First-principles data

Compound	Symmetry	System	Method	Remark	Principal ¹¹⁵In hyperfine value (smallest in size) [MHz]	Principal ¹¹⁵In hyperfine value (middle in size) [MHz]	Principal ¹¹⁵In hyperfine value (largest in size) [MHz]
zinc-blende indium phosphide	#216	point defect Fe_{In}, charge -1, spin 2, about D2d symmetry, nucleus: In with 4 P at 2.56 Å, 8.34 Å from the atom with the most spin, mean of 8 alike	HSE06	the isotropic part lacks core polarization	1.73	1.73	2.02
bixbyite indium(III) oxide	#206	Mg_{In}–Hf_{In} center, charge +1, spin 1/2, on the In site with 6 O at a mean 2.18 Å and the In site with 6 O at a mean 2.19 Å, about C1 symmetry, nucleus: In with 6 O at 2.13 to 2.19 Å, 2.19 Å from the atom with the most spin	HSE06	the isotropic part lacks core polarization	-156	-157	-168